## FeNiSe4 (P21/c), (010) surface, 11.6 Å film
HSE results
remark: doubtful: the run may have ended in a false, metastable or unconverged electronic or spin state
calculated band-gap energy: 0.65 eV

## tetragonal Ru2VMg (P4/mmm, tetragonal), (110) surface plane, 8.4 Å film
GGA-PBEsol results
average DOS within approximately ±0.2 eV of the Fermi level: 0.869 states/eV per atom

## monoclinic BiScO3 (P2_1/c, monoclinic), (001) surface plane, 15.0 Å film
r2SCAN+rVV10 results
VBM depth below vacuum: 5.63 eV

## tetragonal Pt3RhCa2Si4 (P-4m2, tetragonal), neutral Ca-on-Pt antisite defect (4-fold site), 40-atom cell
SCAN+rVV10 results
average DOS within approximately ±0.4 eV of the Fermi level: 0.397 states/eV per atom

## Cs2GeBr6 (Fm-3m), (110) surface, 15.1 Å film
vdW-DF3-opt1 results
remark: doubtful: it includes the strain energy of another functional's geometry
surface energy: 0.18 J/m²

## Hf3W2Ti3Si8 (Pm), Ni substituting for Si (site 8 of 8), 1 in 16
HSE results
remark: doubtful: this method may have relaxed the cell to another structure than the given one
average DOS within approximately ±0.4 eV of the Fermi level: 0.316 states/eV per atom

## Mo2WNb3, (010)-oriented slab, about 8 Å thick ({100} on the underlying tetragonal axes)
HISS results
WF: 3.73 eV

## ordered As2S1.5Te1.5, Bi replacing Te (6-fold site) in a sheet, 1 in 6
r2SCAN+D3(BJ) results
remark: doubtful
WF: 5.44 eV

## tetragonal V5Se4 (I4/m, tetragonal), Si replacing vanadium (12-fold site), 10% Si
mTASK results
average DOS within approximately ±0.4 eV of the Fermi level: 0.445 states/eV per atom

## orthorhombic PdSr2Ba (Cmcm, orthorhombic)
HSE results
average DOS within approximately ±0.4 eV of the Fermi level: 0.614 states/eV per atom

## tetragonal W5V4Nb (P4/mmm, tetragonal)
r²SCAN results
average DOS within approximately ±0.2 eV of the Fermi level: 0.775 states/eV per atom

## Mo8P5 (Pm), neutral P vacancy (site 3 of 5), 26-atom cell, Mo-rich
r²SCAN results
defect formation enthalpy ΔH_f: 1.71 eV

## La5InAl4 (P4/mmm), Pb substituting for Al (site 2 of 2), 1 in 16
vdW-DF-cx results
average DOS within approximately ±0.4 eV of the Fermi level: 0.620 states/eV per atom

## monoclinic KRbI2O6 (Pm, monoclinic), neutral H interstitial, 30-atom cell
HSE results
remark: doubtful: two programs disagree under PBEsol
largest on-site spin moment: 0.788 Bohr magnetons

## rhombohedral Ti3VC3N (R3m, rhombohedral)
SOGGA results
average DOS within approximately ±0.4 eV of the Fermi level: 0.340 states/eV per atom

## tetragonal SnIn2Rh2 (P4/mbm, tetragonal), (100) surface plane, 7.1 Å film
r2SCAN+SOC results
remark: doubtful: it includes the strain energy of another functional's geometry
surface energy: 1.23 J/m²

## MgYIr4 (F-43m), neutral Y-on-Ir antisite, 24-atom cell, from the pure elements
WC results
remark: doubtful: it includes the strain energy of another functional's geometry
defect formation enthalpy ΔH_f: 0.81 eV

## NiAs-type scandium monotelluride (P6_3/mmc, hexagonal), Mn replacing Sc, 1 in 18
GGA-PBEsol results
average DOS within approximately ±0.4 eV of the Fermi level: 0.766 states/eV per atom
spin polarization near the Fermi level: -5.67 %
largest on-site spin moment: 3.904 Bohr magnetons

## TiTaV2Ge2 (P4mm), Pb substituting for Ta, 1 in 4
r²SCAN results
ΔE_sub: 4.28 eV

## monoclinic Sr6TeSe2I6 (C2/m, monoclinic)
rMS-RPBEl results
remark: doubtful: it includes the strain energy of another functional's geometry
enthalpy of formation: -1.83 eV atom⁻¹

## hexagonal Al3NiY3Ge2 (P-62m, hexagonal), (10-10) surface plane, 17.9 Å film
r2SCAN+rVV10 results
WF: 3.09 eV

## rhombohedral TlKCl2 (R3m, rhombohedral)
HSE results
mean atomic volume: 33.2 Å³ per atom

## rhombohedral Ge2AlTaO6 (R3, rhombohedral)
rev-vdW-DF2 results
mean atomic volume: 14.2 Å³ per atom

## monoclinic PbLi2Rb2O4 (C2/m, monoclinic), (010) surface plane, 5.1 Å film
MACE-MPA-0 (machine-learned potential) results
surface energy: 0.80 J/m²